r2SCAN meta-GGA predicts that sodium zinc oxide (Na2ZnO2) in P21/c has a lattice constant a of 7.687 Å, a lattice constant b of 5.951 Å and a lattice constant c of 5.675 Å. HSE03 predicts that a neutral As vacancy (site 2 of 5) in In8P3As5 in P3m1 (48-atom cell) (remark: doubtful) has a net spin moment of the cell of 0.964 μB. EAM (force field) gives intermetallic Ti2MoFe in P4/mmm a shear modulus (Hill average) of 65.93 GPa, a Young's modulus (Hill average) of 172.4 GPa, an elastic constant C11 of 211.1 GPa, an elastic constant C12 of 120.9 GPa, an elastic constant C13 of 123.7 GPa and an elastic constant C33 of 189.4 GPa. HSE06 hybrid DFT predicts that the neutral Ge self-interstitial in Si3CGe2 in Cm (36-atom simulation cell, with respect to the elemental phases) (remark: doubtful: it includes the strain energy of another functional's geometry) has a defect formation energy of 3.12 eV. HSE06 hybrid DFT gives a neutral Pt vacancy (site 1 of 5) in intermetallic NbPt12Al3 in P4/mmm (32-atom simulation cell, with respect to the elemental phases) (remark: doubtful: it includes the strain energy of another functional's geometry) a defect formation energy of 2.15 eV. MACE-MPA-0 (machine-learned potential) gives Ru5Co3Ge2Si6 in P4mm a shear modulus (Hill average) of 84.11 GPa, a Young's modulus (Hill average) of 228.3 GPa, an elastic constant C11 of 422.2 GPa, an elastic constant C12 of 179.2 GPa, an elastic constant C13 of 195.9 GPa and an elastic constant C33 of 415.5 GPa. HSE06 hybrid DFT predicts that a Mo substitutional on Mg in CaTi2O4-type MgAl2O4 (site fraction 1/6) has a calculated widest gap near the Fermi level of 2.833 eV, a calculated gap between filled and empty levels of 2.703 eV, a net spin moment of the cell of 4 μB and a largest spin moment on one atom of 2.448 μB. DFT-LDA gives a Ni substitutional on Co in intermetallic Be4CoAl in F-43m (site fraction 1/8) (remark: doubtful: it includes the strain energy of another functional's geometry) a substitution energy of 0.49 eV.